DFT results

TlCoF6 [R-3] was studied in PBEsol+DMFT, where its max. long-lived d moment (PM state) equals 3.805 μ_B and its max. instantaneous d moment equals 3.829 μ_B.

Nb4P5 [I4/m, No. 87] was studied in PBEsol+DMFT, where its max. long-lived d moment (PM state) equals 0.083 μ_B, its max. instantaneous d moment equals 1.721 μ_B and its quasiparticle mass enhancement equals 1.093.

Sc4Pt2PdNi [R-3m] was studied in PBEsol+DMFT, where its max. long-lived d moment (PM state) equals 0.095 μ_B, its max. instantaneous d moment equals 1.004 μ_B and its quasiparticle mass enhancement equals 1.080.

Within PBEsol+DMFT, Fe2Ni4SeS3 [Cm] is found to have a max. long-lived d moment (PM state) of 0.361 μ_B, a max. instantaneous d moment of 1.786 μ_B and a quasiparticle mass enhancement of 1.604.

Within PBEsol+DMFT, NaVO2 [P2/c, No. 13] is found to have a max. long-lived d moment (PM state) of 1.431 μ_B, a max. instantaneous d moment of 2.008 μ_B and a quasiparticle mass enhancement of 3.489.

MoWGe4 [Cmmm, No. 65] (pressure: 12 GPa) was studied in PBEsol+DMFT, where its max. long-lived d moment (PM state) equals 0.017 μ_B, its max. instantaneous d moment equals 1.692 μ_B and its quasiparticle mass enhancement equals 1.035.

TiSn3S2Se4Te2 [P3m1, No. 156] was studied in PBEsol+DMFT, where its max. long-lived d moment (PM state) equals 0.090 μ_B, its max. instantaneous d moment equals 1.527 μ_B and its quasiparticle mass enhancement equals 1.027.

Within PBEsol+DMFT, VAu4 [C2/m, No. 12] (+3% (100) biaxial strain) is found to have a max. long-lived d moment (PM state) of 2.937 μ_B and a max. instantaneous d moment of 3.207 μ_B.

Hf2Ni2AlAs [I-42d] (-1% uniaxial strain along [001]) was studied in PBEsol+DMFT, where its max. long-lived d moment (PM state) equals 0.024 μ_B and its max. instantaneous d moment equals 1.012 μ_B.

3R-niobium disulphide was studied in PBEsol+DMFT, where its max. long-lived d moment (PM state) equals 0.254 μ_B, its max. instantaneous d moment equals 1.690 μ_B and its quasiparticle mass enhancement equals 1.179.

Within PBEsol+DMFT, AlB2-type manganese diboride (remark: not the ground state) is found to have a max. long-lived d moment (PM state) of 1.870 μ_B and a max. instantaneous d moment of 2.539 μ_B.

Within PBEsol+DMFT, Pt6Mn5Fe [C2/m] is found to have a max. long-lived d moment (PM state) of 3.707 μ_B and a max. instantaneous d moment of 3.845 μ_B.